DFT results

compound, symmetry, method, result
orthorhombic Ga3Fe3Mn2, Pmmm, r2SCAN, Ga 4p electron count per atom (filled states) 2.6; occupied Ga 4p band center relative to the Fermi level -4.10 eV
RbCoMnSe3, P21/m, r2SCAN, Se 4p electron count per atom (filled states) 4.9; occupied Se 4p band center relative to the Fermi level -2.98 eV
monoclinic Zn2Cu3Y2, C2/m, r2SCAN, Y 4d electron count per atom (filled states) 2.5; occupied Y 4d band center relative to the Fermi level -1.98 eV; Cu 3d electron count per atom (filled states) 9.7; occupied Cu 3d band center relative to the Fermi level -3.07 eV; Zn 3d electron count per atom (filled states) 9.9; occupied Zn 3d band center relative to the Fermi level -7.37 eV
HfZrRh2Sb2, Pm, r2SCAN, Sb 5s electron count per atom (filled states) 1.5; occupied Sb 5s band center relative to the valence band maximum -10.07 eV; Sb 5p electron count per atom (filled states) 3.6; occupied Sb 5p band center relative to the valence band maximum -3.40 eV
orthorhombic Rh5La2B4, Fmmm, r2SCAN, La 5d electron count per atom (filled states) 2.0; occupied La 5d band center relative to the Fermi level -3.29 eV; La 4f electron count per atom (filled states) 0.2; occupied La 4f band center relative to the Fermi level -2.48 eV; Rh 4d electron count per atom (filled states) 8.1; occupied Rh 4d band center relative to the Fermi level -3.71 eV
monoclinic GaInFeF6, C2, r²SCAN+U, Fe 3d electron count per atom (filled states) 6.1; occupied Fe 3d band center relative to the valence band maximum -3.29 eV; In 5s electron count per atom (filled states) 1.9; occupied In 5s band center relative to the valence band maximum -1.61 eV; In 5p electron count per atom (filled states) 0.3; occupied In 5p band center relative to the valence band maximum -5.20 eV
monoclinic Pt6La2Ge, C2/m, r2SCAN, La 5d electron count per atom (filled states) 2.1; occupied La 5d band center relative to the Fermi level -3.47 eV; La 4f electron count per atom (filled states) 0.2; occupied La 4f band center relative to the Fermi level -2.66 eV; Pt 5d electron count per atom (filled states) 9.0; occupied Pt 5d band center relative to the Fermi level -3.39 eV
tetragonal OsV7, I4/mmm, r2SCAN, V 3d electron count per atom (filled states) 4.0; occupied V 3d band center relative to the Fermi level -1.47 eV; Os 5d electron count per atom (filled states) 7.0; occupied Os 5d band center relative to the Fermi level -3.27 eV
hexagonal Al3CuY3Ge2, P-62m, r2SCAN, Y 4d electron count per atom (filled states) 2.2; occupied Y 4d band center relative to the Fermi level -2.54 eV; Cu 3d electron count per atom (filled states) 9.7; occupied Cu 3d band center relative to the Fermi level -3.87 eV; Al 3p electron count per atom (filled states) 2.2; occupied Al 3p band center relative to the Fermi level -3.40 eV
monoclinic CuCoHf4As2, Pm, r2SCAN, As 4s electron count per atom (filled states) 1.5; occupied As 4s band center relative to the Fermi level -12.40 eV; As 4p electron count per atom (filled states) 3.8; occupied As 4p band center relative to the Fermi level -4.50 eV
BaZnMnTe3, Cmcm, r²SCAN+rVV10, Ba 5p electron count per atom (filled states) 6.0; occupied Ba 5p band center relative to the valence band maximum -13.60 eV; Zn 3d electron count per atom (filled states) 10; occupied Zn 3d band center relative to the valence band maximum -7.29 eV; Mn 3d electron count per atom (filled states) 5.4; occupied Mn 3d band center relative to the valence band maximum -3.28 eV
ZnHfN2, I41/amd, r2SCAN, Zn 3d electron count per atom (filled states) 10; occupied Zn 3d band center relative to the valence band maximum -6.82 eV; Hf 5d electron count per atom (filled states) 2.0; occupied Hf 5d band center relative to the valence band maximum -4.27 eV; N 2p electron count per atom (filled states) 4.4; occupied N 2p band center relative to the valence band maximum -3.30 eV